According to r2SCAN+U, NiCoGaO4 (space group P4122, #91) (T = 300 K) has a κ_lat of 48 W/m·K, a kL (no isotope scattering) of 49 W/m·K, a phonon thermal conductivity for a grain size of 100 nm of 15 W/m·K, a thermal diffusivity due to phonons of 16 mm²/s, a CV of 3.09 MJ/(m³ K) and a Cv-weighted anharmonic phonon linewidth as % of frequency of 0.53.
According to r2SCAN+U, α-cobalt pyrophosphate (T = 300 K) has a phononic part of the thermal conductivity for heat flow along the crystallographic a axis of 4.0 W/m·K, a b-direction phonon thermal conductivity kph of 3.2 W/m·K and a lattice thermal conductivity κl in the c direction of 3.9 W/m·K.
At the r²SCAN level, MgCdS2 (space group R3m, #160) (T = 300 K) shows a κ_lat of 13 W/m·K, a kL (no isotope scattering) of 14 W/m·K, a phonon thermal conductivity for a grain size of 100 nm of 7.1 W/m·K, a thermal diffusivity due to phonons of 8.4 mm²/s, a CV of 1.56 MJ/(m³ K) and a Cv-weighted anharmonic phonon linewidth as % of frequency of 1.1.
At the r2SCAN+rVV10 level, YAsS4 (space group P-1, #2) (T = 300 K) shows a phononic part of the thermal conductivity for heat flow along the crystallographic a axis of 3.7 W/m·K, a b-direction phonon thermal conductivity kph of 2.6 W/m·K and a lattice thermal conductivity κl in the c direction of 0.99 W/m·K.
According to r²SCAN, Al2GeS (space group I-42d, #122) (T = 600 K) has a phononic part of the thermal conductivity for heat flow along the crystallographic a axis of 7.3 W/m·K, a b-direction phonon thermal conductivity kph of 7.3 W/m·K and a lattice thermal conductivity κl in the c direction of 8.0 W/m·K.
At the r2SCAN+rVV10 level, Y2Cl3 (space group C2/m) (at 600 K) shows a phononic part of the thermal conductivity for heat flow along the crystallographic a axis of 1.2 W/m·K, a b-direction phonon thermal conductivity kph of 3.0 W/m·K and a lattice thermal conductivity κl in the c direction of 1.3 W/m·K.
According to r²SCAN, Dy2OS2 (space group P21/c, #14) (T = 300 K) has a phononic part of the thermal conductivity for heat flow along the crystallographic a axis of 3.4 W/m·K, a b-direction phonon thermal conductivity kph of 4.3 W/m·K and a lattice thermal conductivity κl in the c direction of 3.7 W/m·K.
According to r²SCAN, ruthenium disulfide (space group Pnnm, #58) (T = 600 K) has a phononic part of the thermal conductivity for heat flow along the crystallographic a axis of 14 W/m·K, a b-direction phonon thermal conductivity kph of 15 W/m·K and a lattice thermal conductivity κl in the c direction of 20 W/m·K.